Within GGA-PBE, B20 CoGe (P2_13, cubic) is found to have an isotropic shear modulus μ (Hill approximation) of 69.42 GPa, a Young's modulus (Voigt–Reuss–Hill average) of 178.8 GPa, an elastic stiffness coefficient c11 of 212.6 GPa, an elastic stiffness coefficient c12 of 104.3 GPa and an elastic stiffness coefficient c44 of 82.00 GPa.

ordered AlP0.5As0.5 (R3m, rhombohedral) was studied in MACE-MPA-0 (machine-learned potential), where its isotropic shear modulus μ (Hill approximation) equals 39.02 GPa, its Young's modulus (Voigt–Reuss–Hill average) equals 102.4 GPa and its ΔE relative to Cc equals 7.77 meV per atom.

ordered PdNiSi0.5Ge1.5 (Pm, monoclinic) was studied in MACE-MPA-0 (machine-learned potential), where its isotropic shear modulus μ (Hill approximation) equals 50.26 GPa and its Young's modulus (Voigt–Reuss–Hill average) equals 133.2 GPa.

Within PET-MAD-S 1.6 (machine-learned potential), ordered Sc0.5In0.5N (P-3m1, trigonal) is found to have an isotropic shear modulus μ (Hill approximation) of 126.9 GPa, a Young's modulus (Voigt–Reuss–Hill average) of 313.0 GPa, a Γ-point frequency of the computational cell's topmost phonon branch of 633.3 cm⁻¹, a relative energy E_rel (reference: P3m1 ordering) of -3.009 meV per atom, a VRH Poisson's ratio of 0.233 and a polycrystalline longitudinal sound velocity of 7.461 km/s.

Within MACE-MPA-0 (machine-learned potential), MnVNb (Imma, orthorhombic) is found to have an isotropic shear modulus μ (Hill approximation) of 79.77 GPa, a Young's modulus (Voigt–Reuss–Hill average) of 213.5 GPa, a VRH Poisson's ratio of 0.338, a polycrystalline longitudinal sound velocity of 6.537 km/s, an aggregate shear-wave velocity V_S of 3.232 km/s and a Debye temperature from elastic wave velocities of 443.9 K.

Within PET-OMAD-S+D3(BJ) (machine-learned potential), ordered CuInS1.5Se0.5 (C2, monoclinic) is found to have an isotropic shear modulus μ (Hill approximation) of 21.00 GPa, a Young's modulus (Voigt–Reuss–Hill average) of 57.68 GPa, a VRH Poisson's ratio of 0.373, a polycrystalline longitudinal sound velocity of 4.429 km/s, an aggregate shear-wave velocity V_S of 1.992 km/s and a Debye temperature from elastic wave velocities of 243.0 K.

Ga3AsSb2 (Imm2, orthorhombic) was studied in PET-MAD-S 1.6 (machine-learned potential), where its isotropic shear modulus μ (Hill approximation) equals 33.49 GPa, its Young's modulus (Voigt–Reuss–Hill average) equals 83.09 GPa, its VRH Poisson's ratio equals 0.241, its empirically estimated Vickers hardness equals 5.056 GPa, its polycrystalline longitudinal sound velocity equals 4.238 km/s and its aggregate shear-wave velocity V_S equals 2.477 km/s.

zincblende CdTe (F-43m, cubic) was studied in PET-MAD-S 1.6 (machine-learned potential), where its isotropic shear modulus μ (Hill approximation) equals 9.21 GPa, its Young's modulus (Voigt–Reuss–Hill average) equals 25.51 GPa, its ΔE relative to the WZ phase equals -2.44 meV per atom, its VRH Poisson's ratio equals 0.385, its polycrystalline longitudinal sound velocity equals 2.949 km/s and its aggregate shear-wave velocity V_S equals 1.276 km/s. When CdTe (F-43m) is measured, the shear modulus is 14.2 GPa, the Young's modulus is 36.52 GPa (cubic), the Poisson's ratio is 0.41 (zincblende), the longitudinal speed of sound is 3.4 km/s (zincblende, 300 K) and the transverse speed of sound is 1.7 km/s (zincblende, 300 K).